Computed values

* ordered In₀.₅Al₀.₅Te (No. 122): r2SCAN+rVV10 shifted to the HSE06 gap theoretical onset above band gap 0.34 eV, onset of direct absorption at 10 per μm 2.38 eV, direct absorption at 589 nm 3.8 per μm, efficiency of an ideal solar cell 0.5 μm thick by direct absorption 18.5 %
* AmReH₉ (No. 194): DFT-r2SCAN energy of formation -0.25 eV per atom